First-principles data

PdAu2Zn5 (#12), nickel on the palladium site (Ni_Pd), 1 of 4 replaced / HISS / density of states within about 0.4 eV of the Fermi level: 0.191 states/eV per atom
BaAg2SnS2Se2 (#5), (100) facet, 4.1 Å slab / mBEEF / ionization energy: 5.95 eV
Sc2Zn3In3 (Pmmm) / DFT-PBEsol / formation energy: -0.34 eV per atom
KGeH3 (#31), neutral vacant hydrogen site (Va_H) (site 2 of 2), 40-atom supercell / DFT-PBEsol / mean outward shift of the defect site's first shell of neighbours: -0.181 Å / largest shift of a host atom: 0.271 Å
AuCu5Sn3Bi3 (#156), neutral gold-on-tin antisite defect (Au_Sn) (site 2 of 3), 36-atom supercell / mBEEF / density of states within about 0.4 eV of the Fermi level: 0.367 states/eV per atom
Mg9La16Y2 (Cm), far pair / BEEF-vdW (remark: doubtful: it includes the strain energy of another functional's geometry) / interaction energy of the pair (negative for attraction): -0.022 eV
Zr5Te6 (#164), iodine on the tellurium site (I_Te) (site 1 of 3), 1 of 18 replaced / DFT (LDA) (remark: doubtful: it includes the strain energy of another functional's geometry) / substitution energy: 0.34 eV
VNCl4 (#2), neutral vacant nitrogen site (Va_N), 36-atom supercell / PBEsol+DMFT / largest lasting moment of a d shell in the paramagnet: 1.162 μB / largest instantaneous moment of a d shell: 1.765 μB
In5GaAs3Sb3 (#8), neutral vacant arsenic site (Va_As) (site 1 of 3), 36-site supercell, all Δμ = 0 relative to the elemental phases / DFT-HSE06 (remark: doubtful: it includes the strain energy of another functional's geometry) / formation energy: 2.54 eV
ScAgGe (#189) / DFT-HSE06 / formation energy: -0.63 eV per atom
Mg9GaSn2 (#123), indium on the tin site (In_Sn), 1 of 8 replaced / DFT (LDA) / density of states within about 0.4 eV of the Fermi level: 0.387 states/eV per atom
W4Ni3 (#8), (010) facet, 4.0 Å slab / WC (remark: doubtful: it includes the strain energy of another functional's geometry) / surface energy: 3.15 J/m²